First-principles data

compound & space group & system & method & remark & specific surface energy [J/m2] \\
\hline
CuSn2 & Pnma & (001) surface, 11.7 Å film & SG4 & doubtful: it includes the strain energy of another functional's geometry & 0.61 \\
intermetallic TaRuRhGa & I-4m2 & (100) slab, 8.2 Å thick film & HSE06 & doubtful: it includes the strain energy of another functional's geometry & 2.69 \\
intermetallic Ru3CuAl2 & P-3m1 & (11-20) slab, 4.2 Å thick film & r2SCAN & - & 2.22 \\
ordered In0.2Al0.8P0.8As0.2 & R3m & (11-20) slab, 7.9 Å thick film & optB86b-vdW & doubtful: it includes the strain energy of another functional's geometry & 0.95 \\
Ti2GaC MAX phase & P63/mmc & (10-10) surface, 13.2 Å film & HSE06 & doubtful: it includes the strain energy of another functional's geometry & 2.90 \\
Sn5Se4 & P21/c & (010) surface, 11.4 Å film & LDA & doubtful: it includes the strain energy of another functional's geometry & 0.54 \\
intermetallic Mg3PtPd & Cmcm & (110) slab, 8.8 Å thick film & rev-vdW-DF2 & doubtful: it includes the strain energy of another functional's geometry & 1.22 \\
ScZrS & P4/nmm & (100) surface, 5.4 Å film & PBEsol & - & 1.43 \\
yttrium palladium silicide (YPd2Si2) & I4/mmm & (100) slab, 8.2 Å thick film & PBEsol & - & 1.76 \\
SrCuPtGe2 & I-4m2 & (100) surface, 6.4 Å film & r2SCAN+SOC & - & 0.98 \\
strontium copper selenide (SrCu2Se2) & P-3m1 & (11-20) slab, 4.1 Å thick film & rev-vdW-DF2 & doubtful: it includes the strain energy of another functional's geometry & 0.48 \\
calcium rhodium fluoride (Ca2RhF8) & C2/m & (100) slab, 9.0 Å thick film & LDA & doubtful: it includes the strain energy of another functional's geometry & 0.58 \\
BaMgPdAl & R3m & (11-20) surface, 11.2 Å film & LDA & doubtful: it includes the strain energy of another functional's geometry & 0.83 \\
CuCo2As2O8 & P-1 & (001) slab, 6.2 Å thick film & r2SCAN+rVV10 & - & 0.56 \\
calcium oxide (CaO2) & Pna21 & (100) slab, 14.0 Å thick film & PBEsol & - & 1.20 \\
lanthanum nickel oxide (LaNiO3) & R-3c & (11-20) slab, 8.1 Å thick film & AM05 & doubtful: it includes the strain energy of another functional's geometry & 1.31 \\
LaPtSbO6 & P312 & (11-20) slab, 10.5 Å thick film & MACE-MPA-0+D3(BJ) (machine-learned potential) & - & 1.62 \\
GaAl2BN4 & I-4 & (100) slab, 10.6 Å thick film & r2SCAN & doubtful: a missing or small moment may come from starting with too little spin, or none & 5.02 \\
MgLa3Y2 & P4/mmm & (101) surface, 10.6 Å film & PBEsol & - & 0.98 \\
Ni2Si & P4/nmm & (100) surface, 5.1 Å film & MS1 & doubtful: it includes the strain energy of another functional's geometry & 2.12 \\
intermetallic Ti2Al3 & P4/m & (110) slab, 13.3 Å thick film & PET-OMat-S (machine-learned potential) & - & 2.11 \\
SrAg3Ga & I4mm & (100) surface, 7.0 Å film & PBEsol & - & 0.85 \\
PdZn5 & Amm2 & (110) surface, 5.8 Å film & PBEsol & - & 1.29 \\
intermetallic Ca2LaY & P4mm & (110) slab, 5.3 Å thick film & PET-OMat-S (machine-learned potential) & - & 0.55 \\
intermetallic TaNbWRu & F-43m & (110) slab, 9.0 Å thick film & HSE06 & doubtful: it includes the strain energy of another functional's geometry & 3.21 \\
barium cobalt oxide (BaCoO3) & Cmcm & (100) slab, 8.5 Å thick film & r2SCAN+rVV10 & - & 0.83 \\
calcium yttrium silver sulfide (CaYAgS3) & P21/m & (001) slab, 8.8 Å thick film & HSEsol & doubtful: it includes the strain energy of another functional's geometry & 0.47 \\
strontium tin telluride (SrSn5Te6) & C2/m & (010) slab, 13.5 Å thick film & SevenNet-0 (machine-learned potential) & - & 0.20 \\
mercury thallium tin iodide (HgTl2SnI4) & C2/m & (010) slab, 9.3 Å thick film & r2SCAN & - & 0.14 \\
Sc5GeTe5 & C2/m & (100) slab, 18.1 Å thick film & SG4 & doubtful: it includes the strain energy of another functional's geometry & 1.04 \\
intermetallic Ti3Ir2Pd & P4/mmm & (110) slab, 8.1 Å thick film & PBEsol & - & 2.23 \\
intermetallic Mn2Pt6Ni & Fmmm & (001) slab, 11.6 Å thick film & r2SCAN & not the ground state; doubtful & 2.08 \\